Computed values

| Compound | Space group | System | Theory | Remark | Result |
|---|---|---|---|---|---|
| Hf₄N₃ | R3m, rhombohedral | neutral Hf monovacancy (site 1 of 4), supercell size: 28 atoms | GGA-PBEsol | - | DOS near EF (about ±0.4 eV) 0.389 states/eV per atom |
| CuNaAs | P6₃/mmc, hexagonal | Na-site Zr, 1 out of 8 | r²SCAN | doubtful | DOS near EF (about ±0.4 eV) 0.400 states/eV per atom |
| vacancy-ordered double perovskite cesium hexachloromolybdate(IV) | Fm3̄m, cubic | neutral Mo monovacancy, supercell size: 36 atoms | GGA-PBEsol | - | DOS near EF (about ±0.4 eV) 0.676 states/eV per atom; electron spin polarization in an energy window around EF 48.20 %; total magnetic moment per cell 2.398 μ_B; max. atomic spin moment ms 0.732 μ_B |
| CuBa₂O₃ | Immm, orthorhombic | - | GGA-PBEsol | - | DOS near EF (about ±0.4 eV) 0.126 states/eV per atom |
| ZrAl2Ru3 | P-3m1 | - | AM05 | - | DOS near EF (about ±0.4 eV) 0.601 states/eV per atom |
| Ni₃CoSi₈ | Pmmm, orthorhombic | Ni-site Pt (site 2 of 2), 1 out of 6 | GGA-PBEsol | - | DOS near EF (about ±0.4 eV) 0.189 states/eV per atom |
| CrV₃ | Fm3̄m, cubic | - | GGA-PBEsol | - | DOS near EF (about ±0.4 eV) 1.268 states/eV per atom; direction-averaged ωp 7.838 eV; direction-averaged resistivity scaling figure of merit (ρ0λ) 3.988 10⁻¹⁶ Ω m² |
| Ga₃Ti | Pm3̄m, cubic | neutral Ga-on-Ti antisite defect, supercell size: 32 atoms | r²SCAN | - | DOS near EF (about ±0.4 eV) 0.454 states/eV per atom |
| ordered In₀.₂₅Ga₀.₇₅As₀.₅Sb₀.₅ | Pm, monoclinic | - | PBE+D3(BJ) | - | DOS near EF (about ±0.4 eV) 0.097 states/eV per atom |
| Ag₃Mg | I4/mmm, tetragonal | Mg-site Li, 1 out of 8 | DFT-LDA | - | DOS near EF (about ±0.4 eV) 0.275 states/eV per atom |
| R8 germanium | - | neutral vacancy (site 1 of 2), supercell size: 32 atoms | rev-vdW-DF2 | - | DOS near EF (about ±0.4 eV) 0.254 states/eV per atom |
| Ni₄Pd₂Pt₃Fe₃ | Pmm2, orthorhombic | Ni-site Mn (site 4 of 4), dopant: Mn, 25% | GGA-PBE | - | DOS near EF (about ±0.4 eV) 0.971 states/eV per atom; electron spin polarization in an energy window around EF -45.70 %; total magnetic moment per cell 16.53 μ_B; max. atomic spin moment ms 3.538 μ_B |
| GeSi2C2Sn | P3m1 | Al substituting for Ge, 1 in 4 | GGA-PBEsol | - | DOS near EF (about ±0.4 eV) 0.144 states/eV per atom |
| ZnCu | R3̄m, rhombohedral | Zn-site In, 1 out of 16 | r²SCAN | - | DOS near EF (about ±0.4 eV) 0.256 states/eV per atom |
| TiTaSi2 | P-6m2 | Al substituting for Si, 1 in 18 | GGA-PBEsol | - | DOS near EF (about ±0.4 eV) 0.497 states/eV per atom |
| TiSSe | P3m1, trigonal | Se-site Te, 1 out of 9 | r²SCAN | - | DOS near EF (about ±0.4 eV) 0.233 states/eV per atom |
| MoTiS₄ | P6̄m2, hexagonal | S-site Bi (next to 3 Ti), 1 out of 16 | DFT-LDA | - | DOS near EF (about ±0.4 eV) 0.299 states/eV per atom |
| MnP-type tungsten phosphide | Pnma, orthorhombic | neutral P monovacancy, supercell size: 32 atoms | r²SCAN | - | DOS near EF (about ±0.4 eV) 0.486 states/eV per atom |
| PtTiSe₂Te₂ | - | 2D sheet | rev-vdW-DF2 | - | DOS near EF (about ±0.4 eV) 0.418 states/eV per atom |
| TiMgSnTe₄ | - | neutral Ti monovacancy in a sheet, supercell size: 28 atoms | WC | - | DOS near EF (about ±0.4 eV) 0.425 states/eV per atom |
| Hf₂CN | P3̄m1, trigonal | - | RPBE | - | DOS near EF (about ±0.4 eV) 0.291 states/eV per atom |
| In₂NiFeCo₂Zr₄ | Amm2, orthorhombic | - | r²SCAN | - | DOS near EF (about ±0.4 eV) 0.840 states/eV per atom |
| WNb₄CN₄ | P3m1, trigonal | - | GGA-PBE | - | DOS near EF (about ±0.4 eV) 0.217 states/eV per atom |
| NbTaC | P3m1, trigonal | Ta-site Pb, dopant: Pb, 11.1% | GGA-PBE | - | DOS near EF (about ±0.4 eV) 0.368 states/eV per atom |